Calculated properties

According to r²SCAN, Sc2Fe3Ir (space group R-3m) (remark: doubtful) has a shear modulus (VRH average) of 78.85 GPa, a Young's modulus (Voigt–Reuss–Hill average) of 200.0 GPa, an elastic constant C11 of 238.2 GPa, an elastic constant C12 of 89.44 GPa, an elastic constant C13 of 89.59 GPa and an elastic constant C33 of 282.6 GPa.

At the PET-OMAD-S (machine-learned potential) level, CuGePS (space group R3m) shows a shear modulus (VRH average) of 36.73 GPa, a Young's modulus (Voigt–Reuss–Hill average) of 96.24 GPa, an elastic constant C11 of 133.3 GPa, an elastic constant C12 of 58.73 GPa, an elastic constant C13 of 52.29 GPa and an elastic constant C33 of 170.5 GPa.

According to r²SCAN, AlB₃P₄ (space group Cm, no. 8) has a shear modulus (VRH average) of 109.0 GPa, a Young's modulus (Voigt–Reuss–Hill average) of 257.5 GPa, a Γ-point frequency of the computational cell's topmost phonon branch of 732.7 cm⁻¹, a BP–AlP mixing energy (P63mc endmembers as reference) of 258.2 meV/atom, a ν_H of 0.181 and a hardness (Vickers, empirical estimate) of 16.46 GPa.

At the Stillinger-Weber (force field) level, Zn₃CdSeS₂Te (space group Cm, no. 8) shows a shear modulus (VRH average) of 32.96 GPa, a Young's modulus (Voigt–Reuss–Hill average) of 86.52 GPa, a Γ-point frequency of the computational cell's topmost phonon branch of 425.2 cm⁻¹, a CdZn₃S₃Te–CdZn₃Se₃Te mixing energy (Cm endmembers as reference) of 1.560 meV/atom, a ν_H of 0.312 and a polycrystalline longitudinal sound velocity of 4.897 km s⁻¹.

According to PET-OMAD-S (machine-learned potential), the Zr-Au-In compound ZrAuIn (space group P6₃/mmc, no. 194) has a shear modulus (VRH average) of 28.37 GPa, a Young's modulus (Voigt–Reuss–Hill average) of 78.76 GPa, an elastic constant C11 of 176.5 GPa, an elastic constant C12 of 132.0 GPa, an elastic constant C13 of 60.87 GPa and an elastic constant C33 of 200.1 GPa.

At the MACE-MPA-0 (machine-learned potential) level, FeRuRhGe (iron ruthenium rhodium germanide) (space group F4̄3m, no. 216) shows a shear modulus (VRH average) of 79.99 GPa, a Young's modulus (Voigt–Reuss–Hill average) of 215.9 GPa, an elastic constant C11 of 305.0 GPa, an elastic constant C12 of 206.1 GPa, an elastic constant C44 of 110.5 GPa and a ν_H of 0.349.

At the PET-OMAD-S (machine-learned potential) level, CuSi₂P₃ (space group Imm2, no. 44) shows a shear modulus (VRH average) of 49.83 GPa, a Young's modulus (Voigt–Reuss–Hill average) of 128.4 GPa, a ν_H of 0.289, a polycrystalline longitudinal sound velocity of 7.103 km s⁻¹, an aggregate shear-wave velocity V_S of 3.869 km s⁻¹ and a Debye temperature from elastic wave velocities of 493.2 K.

At the GGA-PBEsol level, BaAuF₅ (barium gold fluoride) (space group P1̄, no. 2) shows a shear modulus (VRH average) of 8.44 GPa, a Young's modulus (Voigt–Reuss–Hill average) of 21.33 GPa, a ν_H of 0.263, a polycrystalline longitudinal sound velocity of 2.245 km s⁻¹, an aggregate shear-wave velocity V_S of 1.272 km s⁻¹ and a Debye temperature from elastic wave velocities of 156.4 K.

According to rVV10, AuN₂Te (space group P1̄, no. 2) has a shear modulus (VRH average) of 4.32 GPa, a Young's modulus (Voigt–Reuss–Hill average) of 11.47 GPa and a ν_H of 0.329.

According to PET-OMat-S (machine-learned potential), Ga6AlSb7 (space group I-4m2) has a shear modulus (VRH average) of 29.61 GPa, a Young's modulus (Voigt–Reuss–Hill average) of 73.17 GPa, an elastic constant C11 of 90.34 GPa, an elastic constant C12 of 15.98 GPa, an elastic constant C13 of 32.22 GPa and an elastic constant C33 of 73.59 GPa.

According to SevenNet-l3i5 (machine-learned potential), the Ca-Cu-Sn compound Ca₂Cu₃Sn (space group R3̄m, no. 166) has a shear modulus (VRH average) of 23.89 GPa, a Young's modulus (Voigt–Reuss–Hill average) of 63.56 GPa, an elastic constant C11 of 99.22 GPa, an elastic constant C12 of 42.17 GPa, an elastic constant C13 of 46.49 GPa and an elastic constant C33 of 92.08 GPa.

At the GGA-PBEsol level, AuRb₂Cs₂IBr₂ (space group Cmmm, no. 65) shows a shear modulus (VRH average) of 5.44 GPa, a Young's modulus (Voigt–Reuss–Hill average) of 14.08 GPa, a Γ-point frequency of the computational cell's topmost phonon branch of 80.84 cm⁻¹, a Cs₂Rb₂AuBr₃–Cs₂Rb₂AuI₃ mixing energy (Cmmm endmembers as reference) of 8.246 meV/atom, a ν_H of 0.295 and a polycrystalline longitudinal sound velocity of 2.112 km s⁻¹.

At the MACE-MPA-0 (machine-learned potential) level, Al₄In₂P₃Sb₃ (space group P3m1, no. 156) shows a shear modulus (VRH average) of 23.26 GPa, a Young's modulus (Voigt–Reuss–Hill average) of 61.90 GPa, an elastic constant C11 of 96.58 GPa, an elastic constant C12 of 43.14 GPa, an elastic constant C13 of 40.53 GPa and an elastic constant C33 of 106.8 GPa.

According to rVV10, SnCu₂SiO₆ (space group Pmm2, no. 25) (remark: not the ground state) has a shear modulus (VRH average) of 30.25 GPa, a Young's modulus (Voigt–Reuss–Hill average) of 77.38 GPa, a maximum site-projected spin moment of 0.628 μB, a ν_H of 0.279, a polycrystalline longitudinal sound velocity of 4.461 km s⁻¹ and an aggregate shear-wave velocity V_S of 2.470 km s⁻¹.

At the GGA-PBEsol level, CuHg2GaSe4 (space group I-4) shows a shear modulus (VRH average) of 20.69 GPa, a Young's modulus (Voigt–Reuss–Hill average) of 55.67 GPa, an elastic constant C11 of 77.46 GPa, an elastic constant C12 of 52.47 GPa, an elastic constant C13 of 51.69 GPa and an elastic constant C33 of 73.49 GPa.

According to PET-OMAD-S (machine-learned potential), HgMgSi₂Sb₄ (space group I4̄, no. 82) has a shear modulus (VRH average) of 18.55 GPa, a Young's modulus (Voigt–Reuss–Hill average) of 49.20 GPa, an elastic constant C11 of 64.21 GPa, an elastic constant C12 of 39.66 GPa, an elastic constant C13 of 39.42 GPa and an elastic constant C33 of 59.75 GPa.